Calculated properties

compound	space group	functional	result
Hf5Ti	Imm2	r²SCAN	average Bader volume of Hf 22.3 Å3; average Bader volume of Ti 16.5 Å3
LiCr(PO4)(OH)	P-1	r²SCAN+U	average Bader volume of Li 3.1 Å3; average Bader volume of Cr 7.7 Å3; average Bader volume of H 1.7 Å3; average Bader volume of P 2.7 Å3; average Bader volume of O 14.0 Å3
Pd2Cu3Au3	Immm	r²SCAN	average Bader volume of Pd 15.2 Å3; average Bader volume of Cu 11.2 Å3; average Bader volume of Au 17.8 Å3
In3Se2S2	C2/m	r²SCAN+rVV10	average Bader volume of In 19.0 Å3; average Bader volume of Se 35.1 Å3; average Bader volume of S 30.5 Å3
SrNiIrP2	I-4m2	r²SCAN	average Bader volume of Sr 18.5 Å3; average Bader volume of Ni 11.9 Å3; average Bader volume of Ir 19.7 Å3; average Bader volume of P 19.8 Å3
Sr2Ag5Al3	Ibam	r²SCAN	average Bader volume of Sr 19.4 Å3; average Bader volume of Ag 27.1 Å3; average Bader volume of Al 15.2 Å3
Tc2N	P63/mmc	r²SCAN	average Bader volume of Tc 12.5 Å3; average Bader volume of N 8.4 Å3
ScZrAg6	Pmm2	r²SCAN	average Bader volume of Sc 11.3 Å3; average Bader volume of Zr 14.7 Å3; average Bader volume of Ag 19.9 Å3